PBE predicts that tetragonal Sn5STe4 [I4/mmm] (-1.5% uniaxial strain along [001]) has a lattice parameter along the a axis of 4.470 Å, a unit-cell parameter c of 31.02 Å, a theoretical density of 6.085 g/cm³, a mean NN distance of 3.035 Å, a shortest bond length from Te to its first coordination sphere of 3.095 Å and a maximum distance from Te to its first-shell neighbors of 3.273 Å.